Compound & Space group & Case & Functional & Remark & Result \\
\hline
wurtzite AlN & P63mc & Ca on Al's site next to Ti on Al's site, charge -1, spin 1/2, about Cs symmetry, nucleus: Ti with 4 N at 1.90 to 2.05 Å, part of the defect and with the most spin & HSE & transition-metal guests' couplings missed their lab check; much of the isotropic part may be the PAW potential's error; the orbital term is left out, and may be large & ⁴⁷Ti isotropic hyperfine coupling constant 37.3 MHz \\
4H-SiC & P63mc, no. 186 & Ga_{Si}–Ti_{Si} complex, 4H polytype, charge 0, spin 1/2, on the hexagonal site of Si and the quasi-cubic site of Si, about Cs symmetry, nucleus: Ti with 4 C at 1.97 to 2.01 Å, part of the defect, 3.7 Å from the atom with the most spin & r2SCAN on HSE06 geometries & transition-metal guests' couplings missed their lab check; probably depends on the cell's size; in a test radical the isotropic part was over 25% off the all-electron value & ⁴⁷Ti isotropic hyperfine coupling constant 0.28 MHz; A_dip(⁴⁷Ti) (A∥ = A_iso + 2A_dip) -0.09 MHz \\
HfZrO4 & Pc & Ti on Hf's site next to Y on Zr's site, polar orthorhombic phase, Hf and Zr in alternate (001) planes, charge 0, spin 1/2, about C1 symmetry, nucleus: Ti with 7 O at 1.93 to 2.29 Å, part of the defect, 2.03 Å from the atom with the most spin & PBEsol on HSE06 geometries & transition-metal guests' couplings missed their lab check; a lower, rearranged state exists; much of the isotropic part may be the PAW potential's error; the orbital term is left out, and may be large & ⁴⁷Ti isotropic hyperfine coupling constant 3.27 MHz \\
rutile TiO2 & - & Cr_{Ti}, charge 0, spin 1, about C2 symmetry, nucleus: Ti with 6 O at 1.90 to 2.01 Å, 2.93 Å from the atom with the most spin, mean of 2 alike & DD-PBE0 on HSE06 geometries & hardly checked against measurements for such a metal & ⁴⁷Ti isotropic hyperfine coupling constant -3.04 MHz; A_dip(⁴⁷Ti) (A∥ = A_iso + 2A_dip) -0.24 MHz \\